DFT results

Calculations on the reaction O-H* + O-Cu(hfac)* → (O)2Cu* + Hhfac (later ligand exchange; following O-H* + Cu(hfac)2 → O-Cu(hfac)* + Hhfac; the grafted Cu is bonded to one O and one OH of the surface) on OH-terminated amorphous SiO2 (4.1 OH/nm²) (periodic surface cell, 1.45 nm²) with r2SCAN+rVV10 (remark: this method missed its lab check on barriers; a higher saddle may lie on the way; a lower path may exist; may be largely strain; one patch of a glass that a learned potential made) yield an activation barrier of 1.43 eV, a reverse barrier (from the adsorbed products) of 0.46 eV and an overall barrier (largest rise from any state to a later one, desorption included) of 1.95 eV.